Computed values

* NaAu3ZrTe4 (P-42m), -2.4% biaxial strain in the (100) plane: mTASK (remark: doubtful) average electron effective mass 1.09 mₑ
* Ga<sub>2</sub>Te<sub>2</sub>S<sub>3</sub> (C2/m): TASK (remark: doubtful) average electron effective mass 0.40 mₑ